Formula	Case	Theory	Remark	Result
vacancy of As beside a vacancy of As in free-standing monolayer arsenene (buckled honeycomb)	-	HSE06	the carrier is lower when delocalised; a lower state was found; such values missed their lab check	transition level above valence band (+1/0) -0.39 eV; transition level below conduction band (+1/0) 2.66 eV; transition level relative to the vacuum level (+1/0) -6.24 eV
β-N₄Si₃	point defect Irᵢ, total magnetic moment 0 μB for q = +3 and 1 μB for q = +2	r²SCAN	this method missed its lab check	transition level above valence band (+3/+2) 0.00 eV; transition level below conduction band (+3/+2) 4.98 eV